formula; symmetry; case; method; remark; electron effective mass [electron masses]
CAsF5N2OS2; P21/c; -; HSE06+D3; doubtful; 6.53
NaInHfF₆; P312; +1% biaxial strain in the (10-10) plane; GLLB-SC; doubtful; 1.24
LiF2H; R-3m; -; PBEsol; -; 0.74
Ac2HfN2S2; I4/mmm; -1.5% uniaxial strain along [001]; PBEsol; -; 0.40
ZnBAsO5; P3121; -; r2SCAN; -; 0.35
C₉H₅N; P-1; +1.5% biaxial strain in the (001) plane, other dimensions held; HLE16; doubtful; 3.93
α-PbO; P4/nmm; +2% uniaxial strain along [100]; rVV10; -; 0.30
Cd₅Zn₂Se₃Te₄; R3m; -; r2SCAN; -; 0.10
Ga₂BPAs₂; Imm2; +2% biaxial strain in the (001) plane; r2SCAN; -; 0.29
CaTe₂O₅; C2/c; -; PBEsol; -; 0.91
ZnAl₂S₂TeSe; P1; on the lattice of ZnGa2S2TeSe; PBEsol+U; -; 0.30
ordered In₀.₃₇₅Ga₀.₅Al₀.₁₂₅P; Pm; +6.75% shear strain between [100] and [010]; PBEsol; -; 0.12